Computed values

Within r2SCAN meta-GGA, Pb3SnSe3Te [Amm2] (remark: doubtful) is found to have a mean nearest-neighbour distance of 3.067 Å.
Within r2SCAN meta-GGA, cubic TaRu2In [Fm-3m] (+2.25% shear, axes [110] and [001]) is found to have a mean nearest-neighbour distance of 2.709 Å, a smallest first-neighbour distance of ruthenium of 2.707 Å and a longest Ru–neighbour distance in the first coordination sphere of 2.775 Å.
Within HSE06 hybrid DFT, tetragonal LiAlSe2 [I-42d] (-2.4% uniaxial deformation along [100], cell otherwise fixed) is found to have a mean nearest-neighbour distance of 2.417 Å, a smallest first-neighbour distance of lithium of 2.520 Å and a longest Li–neighbour distance in the first coordination sphere of 2.523 Å.
γ-CsPbI3 [Pnma] (+1.5% (001) biaxial strain, out-of-plane dimension fixed) was studied in HSE06 hybrid DFT, where its mean nearest-neighbour distance equals 3.357 Å, its smallest first-neighbour distance of cesium equals 4.012 Å and its longest Cs–neighbour distance in the first coordination sphere equals 4.657 Å.
Within GGA-PBEsol, trigonal IrRhCoCu [P3m1] (noncollinear tetrahedral spin configuration) is found to have a mean nearest-neighbour distance of 2.556 Å.
monoclinic PtS2F2 [C2/m] (cell parameters taken from NiS2F2) was studied in r2SCAN+rVV10, where its mean nearest-neighbour distance equals 1.960 Å and its average Pt-site bond length (4 nearest neighbors) equals 2.018 Å.
Within r2SCAN meta-GGA, tetragonal Bi8O8Te3S [P4/mmm] (+4.5% shear, axes [110] and [001]) is found to have a mean nearest-neighbour distance of 2.497 Å, a smallest first-neighbour distance of oxygen of 2.277 Å and a longest O–neighbour distance in the first coordination sphere of 2.394 Å.
Within r2SCAN meta-GGA, orthorhombic NiAgCu12Ge2 [Imm2] (-3.6% (001) biaxial strain, out-of-plane dimension fixed) is found to have a mean nearest-neighbour distance of 2.453 Å, a smallest first-neighbour distance of copper of 2.425 Å and a longest Cu–neighbour distance in the first coordination sphere of 2.643 Å.
Within HSE06 hybrid DFT, trigonal Cd3ZnSSe3 [P3m1] (+1.5% uniaxial deformation along [1-100], cell otherwise fixed) is found to have a mean nearest-neighbour distance of 2.570 Å, a smallest first-neighbour distance of cadmium of 2.557 Å and a longest Cd–neighbour distance in the first coordination sphere of 2.660 Å.
orthorhombic BaCaMg4Bi4 [Cmme] (cell parameters taken from BaCaMg4Sb4) was studied in HSE06 hybrid DFT, where its mean nearest-neighbour distance equals 3.034 Å and its average Bi-site bond length (4 nearest neighbors) equals 2.913 Å.
monoclinic BaNb3O8 [P21/m] (cell parameters taken from BaV3O8) was studied in GGA-PBEsol, where its mean nearest-neighbour distance equals 1.883 Å and its mean radius of the first coordination shell around the niobium site equals 1.846 Å.
tetragonal InMoIr2 [P4/mmm] (cell parameters taken from MgMoIr2) was studied in r2SCAN meta-GGA, where its mean nearest-neighbour distance equals 2.694 Å and its average In-site bond length (12 nearest neighbors) equals 2.802 Å.
tetragonal FePt6Au [I4/mmm] (cell parameters taken from FePt6Cu) was studied in GGA-PBEsol, where its mean nearest-neighbour distance equals 2.717 Å and its average Au-site bond length (12 nearest neighbors) equals 2.718 Å.
Within r2SCAN+D3(BJ), monoclinic InGa2Se4 [Pm] (cell parameters taken from InGa2S4) is found to have a mean nearest-neighbour distance of 2.519 Å and a mean radius of the first coordination shell around the selenium site of 2.612 Å.
cubic Lu2SbTe [Fd-3m] (cell parameters taken from Y2SbTe) was studied in GGA-PBEsol, where its mean nearest-neighbour distance equals 3.026 Å and its average Lu-site bond length (6 nearest neighbors) equals 3.055 Å.
Within r2SCAN meta-GGA, monoclinic Ca2ZrPbO6 [P21/c] (cell parameters taken from Sr2ZrPbO6) is found to have a mean nearest-neighbour distance of 2.197 Å and an average Ca-site bond length (8 nearest neighbors) of 2.654 Å.
Within r2SCAN meta-GGA, orthorhombic WRu6Ti5 [Cmmm] (cell parameters taken from WRu6Al5) is found to have a mean nearest-neighbour distance of 2.591 Å and an average Ti-site bond length (8 nearest neighbors) of 2.598 Å.
monoclinic Cs2NiIClBr2 [Pm] (cell parameters taken from Cs2PtIClBr2) was studied in HSE06 hybrid DFT, where its mean nearest-neighbour distance equals 2.706 Å and its average Ni-site bond length (4 nearest neighbors) equals 2.365 Å.
Zr3Ir2RhIn3 [P-62m] (on the lattice of Zr3Ir2RhAl3) was studied in r2SCAN meta-GGA, where its mean nearest-neighbour distance equals 2.670 Å and its average In-site bond length (4 nearest neighbors) equals 2.625 Å.
Within r2SCAN meta-GGA, trigonal Sn4CGe3 [P3m1] (+5.4% shear, axes [0001] and [1-100]) is found to have a mean nearest-neighbour distance of 2.447 Å, a smallest first-neighbour distance of germanium of 2.493 Å and a longest Ge–neighbour distance in the first coordination sphere of 2.670 Å.
Within GGA-PBEsol, VIr [P4/mmm] (on the lattice of VCu) is found to have a mean nearest-neighbour distance of 2.450 Å and an average Ir-site bond length (12 nearest neighbors) of 2.584 Å.
cubic CoPSe [P213] (cell parameters taken from CoPS) was studied in r2SCAN meta-GGA, where its mean nearest-neighbour distance equals 2.217 Å and its average Se-site bond length (4 nearest neighbors) equals 2.288 Å.
rhombohedral Sc4Co3 [R-3m] (cell parameters taken from Sc4Ir3) was studied in r2SCAN meta-GGA, where its mean nearest-neighbour distance equals 2.683 Å and its average Co-site bond length (8 nearest neighbors) equals 2.761 Å.
orthorhombic Cu2ZnGeS4 [Ama2] (cell parameters taken from Cu2ZnSnS4) was studied in r2SCAN meta-GGA, where its mean nearest-neighbour distance equals 2.287 Å and its average Ge-site bond length (4 nearest neighbors) equals 2.343 Å.
cubic Mo3Ag [Pm-3n] (cell parameters taken from Mo3Ir) was studied in r2SCAN meta-GGA, where its mean nearest-neighbour distance equals 2.561 Å and its average Ag-site bond length (12 nearest neighbors) equals 2.781 Å.
orthorhombic CuGeO3 [Pmma] (+3% shear, axes [001] and [100]) was studied in r2SCAN+D3(BJ), where its mean nearest-neighbour distance equals 1.792 Å, its smallest first-neighbour distance of copper equals 1.933 Å and its longest Cu–neighbour distance in the first coordination sphere equals 1.940 Å.
ZrHf3N4 [Cmmm] (on the lattice of ZrTi3N4) was studied in GGA-PBEsol, where its mean nearest-neighbour distance equals 2.140 Å and its average Hf-site bond length (6 nearest neighbors) equals 2.145 Å.
monoclinic In3AlAs4 [P2/m] (cell parameters taken from In3AlSb4) was studied in GGA-PBEsol (remark: doubtful: a control may not isolate what it is meant to, or may not be quite as described), where its mean nearest-neighbour distance equals 2.767 Å.
Within r2SCAN meta-GGA, monoclinic Al2BNP2 [Cm] (cell parameters taken from Ga2BNP2) is found to have a mean nearest-neighbour distance of 1.862 Å and a mean radius of the first coordination shell around the aluminum site of 1.969 Å.
Within r2SCAN meta-GGA, TiRhAuSn [F-43m] (on the lattice of TiRhCuSn) is found to have a mean nearest-neighbour distance of 2.711 Å and an average Au-site bond length (8 nearest neighbors) of 2.711 Å.
orthorhombic La2CuO4 (+2% (001) biaxial strain, out-of-plane dimension fixed) was studied in r2SCAN meta-GGA, where its mean nearest-neighbour distance equals 2.174 Å, its smallest first-neighbour distance of oxygen equals 1.930 Å and its longest O–neighbour distance in the first coordination sphere equals 2.795 Å.
hexagonal MgZnSn [P63/mmc] (cell parameters taken from MgZnGe) was studied in r2SCAN meta-GGA, where its mean nearest-neighbour distance equals 2.611 Å and its average Sn-site bond length (3 nearest neighbors) equals 2.396 Å.